In the lab, TaN (ε, hexagonal, P-62m) shows a band gap of 0 eV (a metal, no gap). Within DFT (r2SCAN), tantalum mononitride (space group I41md) is found to have a calculated Eg of 0.74 eV.
Ni2AuAg (space group C2/m) was studied in PET-OMat-S (machine-learned potential), where its atomic volume equals 14.4 A^3/atom.
NbSSe (space group P-6m2) was studied in DFT (LDA) (remark: doubtful), where its density of states within about 0.4 eV of the Fermi energy equals 0.706 states/eV per atom.
Within DFT-PBEsol, a neutral missing cobalt atom in MnCoNi6 (space group P4/mmm) (32-atom cell, from the pure elements) is found to have a ΔEf of 1.46 eV.
Within DFT (r2SCAN), GaAl6As7 (space group Cm) is found to have a calculated max. energy gap near EF of 1.669 eV and a calculated highest occupied to lowest unoccupied eigenvalue gap of 1.669 eV.
Within PBE+D3(BJ), the (11-20) surface plane of Au2AgSn (space group P-6m2) (8.3 Å film) is found to have a calculated Eg of 0.00 eV.
Cd2SSe (space group R3m) was studied in DFT-PBE, where its cell parameter a equals 4.275 Å, its unit cell dimension c equals 20.98 Å, its D_calc equals 5.038 g/cm3, its avg. NN distance rNN equals 2.591 Å and its shortest interatomic distance equals 2.561 Å.
Neutral aluminum on the nickel site in NiCuAl (space group P3m1) (27-atom cell, from the pure elements) was studied in DFT-PBEsol, where its ΔEf equals -0.45 eV.
YInV2O8 (space group I-4) was studied in PBE+U, where its hole effective mass mh* harmonically averaged over directions equals 2.481 m_0.
Within DFT-PBE, Ga4AlP4N (space group Cm) is found to have a me* of 0.11 m_0.
GeSi9 (space group R3m) was studied in DFT-PBEsol, where its cell parameter a equals 3.857 Å and its unit cell dimension c equals 47.21 Å.
Within PET-OMat-S (machine-learned potential), Ta4Nb2CN2 (space group C2) is found to have a bulk modulus B of 258 GPa.
Within MACE-MPA-0 (machine-learned potential), the (010) surface plane of La2CdSi (space group Amm2) (4.5 Å film) is found to have a surface energy γ of 0.74 J/m2.
Within rev-vdW-DF2, bismuth incorporated on the tellurium sublattice in moncheite (platinum ditelluride) (1 in 18) is found to have a ΔE_sub of 0.14 eV.
The (100) surface plane of Ba2TiMnSb4 (space group I-4m2) (8.9 Å film) was studied in DFT-PBE (remark: doubtful), where its magnetization M equals 0.34 μB per atom.
YTaSe6 (space group Pm) was studied in PBE+D3(BJ), where its atomic volume equals 22.8 A^3/atom.